Simulation summary

Formula; Space group; System; Functional; Result
MgPd7Sb2As2; C2/m; (100) surface, 8.1 Å film; HSE06 hybrid DFT; DOS within ~0.2 eV of E_F 0.281 states/eV per atom
Co2Ni2Cu; -; (10-10) film, about 8 Å thick (on the ordered crystal's own axes), with Pt for the outermost Ni; GGA-PBEsol; "DOS within ~0.2 eV of E_F 1.061 states/eV per atom; spin polarisation in the vicinity of the Fermi level -59.94 %; maximum site-projected spin moment 1.931 μB"
(100) monoclinic Se1 Ti2 surface; C2/m; 13.7 Å slab; r2SCAN+SOC; DOS within ~0.2 eV of E_F 0.927 states/eV per atom
hexagonal As1 La2 Sb1; P6₃/mmc; -; r2SCAN meta-GGA; DOS within ~0.2 eV of E_F 0.084 states/eV per atom
orthorhombic Ag1 In1 Sr3; Cmcm; -; HSE06 hybrid DFT; DOS within ~0.2 eV of E_F 0.710 states/eV per atom
(001) tetragonal Fe4 Mn1 surface; I4/mmm; 7.0 Å slab; DFT-LDA; "DOS within ~0.2 eV of E_F 1.550 states/eV per atom; spin polarisation in the vicinity of the Fermi level 4.27 %; maximum site-projected spin moment 2.752 μB"
TiFeCoSn; F-43m; -; PBEsol+SOC; "DOS within ~0.2 eV of E_F 0.571 states/eV per atom; maximum site-projected spin moment 0.800 μB; largest orbital moment magnitude on any atom 0.017 μB"
BaCaCu2Si2; P-3m1; (11-20) surface, 4.1 Å film; r2SCAN meta-GGA; DOS within ~0.2 eV of E_F 0.903 states/eV per atom
orthorhombic N2 Ti1 V2 W1; Imm2; -; SCAN+rVV10; DOS within ~0.2 eV of E_F 0.706 states/eV per atom
Au2 Nb3; -; thin (110)-oriented layer, thickness ~10 Å, V replacing the outermost Nb atoms; GGA-PBEsol; DOS within ~0.2 eV of E_F 0.787 states/eV per atom
Ga2 N5 Sc3; -; thin (001)-oriented layer, ≈8-Å-thick layer, film plane {110} in the underlying cubic frame, outermost N exchanged for Sb; MVS; DOS within ~0.2 eV of E_F 0.468 states/eV per atom
HfTi2Sb; Cmcm; -; r2SCAN meta-GGA; DOS within ~0.2 eV of E_F 0.728 states/eV per atom